Within PBEsol, Si: silicon with 3 O and 1 H added, in charge state +1, structure 3db565 is found to have an energy difference ΔE with respect to the starting configuration of -0.45 eV.